{"formula": "Bi3SbO2S4", "case": "two-dimensional crystal", "xc": "r²SCAN", "remark": "doubtful", "ionization energy [eV]": 5.60}